Calculated properties

We ran r²SCAN on Sr2ThS4 (strontium thorium sulfide) (Cmmm, No. 65) and found that its mean electron effective mass is 0.70 electron masses. When Mg3PCl3 (Pm, No. 6) is calculated with r²SCAN, the mean electron effective mass is 0.36 electron masses. When Bi3SbO2Se4 (Cm, No. 8) is calculated with r²SCAN, the mean electron effective mass is 0.31 electron masses. We ran TASK on TlGeGaF6 (P3, No. 143) and found that its mean electron effective mass is 1.11 electron masses. We ran GGA-PBEsol on Na2YInO4 (sodium yttrium indium oxide) (P2/m, No. 10) and found that its mean electron effective mass is 0.32 electron masses. We ran GGA-PBEsol on GaAsO4 (Cmmm, No. 65) and found that its mean electron effective mass is 0.21 electron masses. We ran r²SCAN on KRhO2 (potassium rhodium oxide) (Fd-3m, No. 227) (remark: doubtful) and found that its mean electron effective mass is 2.29 electron masses. When SnGe2Si3N8 (R-3m, No. 166) is calculated with r²SCAN, the mean electron effective mass is 0.28 electron masses. We ran GGA-PBEsol on Li2ReBr6 (R-3) (remark: not the ground state; doubtful) and found that its mean electron effective mass is 1.55 electron masses. When Cs2MgTiTe4 (I-42m) is calculated with r²SCAN, the mean electron effective mass is 1.19 electron masses. When ZnSnAsSb (Cc) is calculated with HSE, the mean electron effective mass is 0.03 electron masses. We ran MS2 on KLiSnS2 (C2/m) and found that its mean electron effective mass is 0.35 electron masses.